Simulation summary

formula & system & method & remark & result \\
\hline
TiSi(210) slab with one S atom substituted at the Si site 5.0 Å below its Si/Ti-terminated surface & axes b < c < a & r²SCAN+rVV10 on rescaled rev-vdW-DF2 geometries & the same calculation in rev-vdW-DF2 missed its lab check on pure metals & substitution energy (S taken from gaseous H2S minus H2, Si returned to solid Si) 0.22 eV \\
Mn in place of one Ru atom in the top plane of the stepped Ru(10-15) surface & - & rev-vdW-DF2 & this method missed its lab check on pure metals & substitution energy (Mn taken from a free Mn atom, Ru returned to solid Ru) -4.33 eV; segregation energy (from the like site 3.9 Å deep, negative if this site is favored) -0.43 eV \\